DFT results

Calculations on VS2I2 (space group No. 2) with r2SCAN+rVV10 yield an electron mass (at 14° from the normal to the bc plane) of 4.1 m_e, an electron mass (at 17° from b) of 8.7 m_e and an electron mass (at 16° from [011]) of 12 m_e.
Calculations on Ba4Y2Fe2O11 (space group No. 26) with r2SCAN+U yield an electron mass (along c) of 3.9 m_e, an electron mass (along b) of 10 m_e and an electron mass (along a) of 13 m_e.
With r2SCAN+rVV10, we obtain for FePS3 (space group No. 12) an electron mass (along a) of 4.8 m_e.
With r2SCAN+rVV10, we obtain for Mg3(TeO3)2Br2 (space group No. 12) an electron mass (along b) of 0.45 m_e, an electron mass (at 6° from the normal to the ab plane) of 0.96 m_e and an electron mass (at 6° from a) of 1.5 m_e.
With DFT-r2SCAN, we obtain for CaAl2C2 (space group P-3m1) an electron mass (in the ab plane) of 0.29 m_e and an electron mass (along c) of 1.7 m_e.
Calculations on CsHg2UI6 (space group No. 148) with r2SCAN+U yield an electron mass (in the ab plane) of 48 m_e.
Calculations on CsK2TlI4 (space group No. 10) with r2SCAN+rVV10 yield an electron mass (along b) of 0.40 m_e, an electron mass (at 6° from c) of 0.57 m_e and an electron mass (at 6° from the normal to the bc plane) of 1.9 m_e.
Calculations on Sr6La2Al5Ta3O24 (space group No. 166) with DFT-r2SCAN yield an electron mass (in the ab plane) of 1.2 m_e and an electron mass (along c) of 2.8 m_e.
With r2SCAN+rVV10, we obtain for CaHgAl2Br8 (space group No. 148) an electron mass (in the ab plane) of 1.5 m_e and an electron mass (along c) of 7.8 m_e.
With r2SCAN+U, we obtain for MgV2O4 (space group P1) an electron mass (at 2° from b) of 3.5 m_e and an electron mass (at 2° from the normal to the bc plane) of 20 m_e.
Calculations on CsSb4O6Cl (space group No. 191) with r2SCAN+rVV10 yield an electron mass (in the ab plane) of 0.70 m_e and an electron mass (along c) of 2.8 m_e.
With DFT-r2SCAN, we obtain for Sr2RuO5 (space group No. 62) an electron mass (along a) of 6.6 m_e and an electron mass (along c) of 14 m_e.
Calculations on K2Si2O5 (space group No. 9) with DFT-r2SCAN yield an electron mass (at 18° from a) of 0.50 m_e and an electron mass (across that direction) of 0.53 m_e.
With r2SCAN+U, we obtain for Ra2YWO6 (space group No. 166) an electron mass (in the ab plane) of 1.2 m_e and an electron mass (along c) of 1.0 m_e.
With DFT-r2SCAN, we obtain for MgHfO3 (space group No. 62) an electron mass (along b) of 0.99 m_e, an electron mass (along c) of 1.3 m_e and an electron mass (along a) of 1.4 m_e.
With DFT-r2SCAN, we obtain for RbBaZnF6 (space group No. 74) an electron mass (along c) of 16 m_e and an electron mass (along b) of 35 m_e.
Calculations on Nb2Sb2S7 (space group No. 44) with r2SCAN+rVV10 yield an electron mass (along b) of 0.46 m_e, an electron mass (along c) of 0.76 m_e and an electron mass (along a) of 2.5 m_e.
Calculations on Ba2CdZnO2Te2 (space group No. 156) with r2SCAN+rVV10 yield an electron mass (in the ab plane) of 0.18 m_e and an electron mass (along c) of 0.41 m_e.
With r2SCAN+rVV10, we obtain for NaLiGe2Cl6 (space group No. 146) an electron mass (in the ab plane) of 1.4 m_e and an electron mass (along c) of 1.1 m_e.
Calculations on C21H30AuF6Sb (space group No. 146) with r2SCAN+rVV10 yield an electron mass (in the ab plane) of 2.9 m_e and an electron mass (along c) of 3.8 m_e.
Calculations on Li5IrO4 (space group No. 12) with DFT-r2SCAN yield an electron mass (at 10° from [101]) of 3.7 m_e, an electron mass (along b) of 4.0 m_e and an electron mass (at 11° from [10−1]) of 11 m_e.
With DFT-r2SCAN, we obtain for AgPbCuO4 (space group No. 74) an electron mass (along a) of 1.1 m_e, an electron mass (along b) of 1.9 m_e and an electron mass (along c) of 5.1 m_e.
Calculations on Pb2Bi2Te4S (space group P-3m1) with r2SCAN+rVV10 yield an electron mass (in the ab plane) of 0.13 m_e and an electron mass (along c) of 0.68 m_e.
With r2SCAN+U, we obtain for YFeF6 (space group No. 148) an electron mass (in the ab plane) of 41 m_e.